{"compound": "β-Ga₂O₃", "space_group": "No. 12", "system": "Li–Ca defect pair (Li_{Ga}–Ca_{Ga}), charge state -2, total spin 1/2, Ga sites with CN = 4 (avg. Ga–O 1.84 Å) and CN = 6 (avg. 2.00 Å), point group ≈ C1", "method": "DD-PBE0 on HSE06 geometries", "net spin on all the Ca atoms [electrons]": 0.00, "net spin on all the Ga atoms [electrons]": -0.01, "net spin on all the Li atoms [electrons]": 0.00, "net spin on all the O atoms [electrons]": 1.01}
{"compound": "monoclinic HfO₂", "space_group": "No. 14", "system": "N–Ca defect pair (N_{O}–Ca_{Hf}), q = +1, S = 1, 3-coordinate O site, mean O–Hf distance 2.08 Å, near-C1 symmetry", "method": "PBEsol on HSE06 geometries", "net spin on all the Ca atoms [electrons]": 0.03, "net spin on all the Hf atoms [electrons]": 0.06, "net spin on all the N atoms [electrons]": 1.22, "net spin on all the O atoms [electrons]": 0.69}